| Formula | Symmetry | Case | Method | Result |
|---|---|---|---|---|
| CN3Nb2V2 | Pm, no. 6 | - | BLYP | density of states within about 0.2 eV of the Fermi level 0.533 states/eV per atom |
| CrLa2MoO8 | C2, no. 5 | - | PBEsol+DMFT | computed band gap 0.83 eV |
| CaLa2Zn | P4/mmm, no. 123 | +1.6% (100) biaxial strain | GGA-PBEsol | volume 32.0 Å³/atom |
| ordered Hf0.5Ti0.5B2 | Immm, no. 71 | - | HSE | energy of formation -1.09 eV/atom |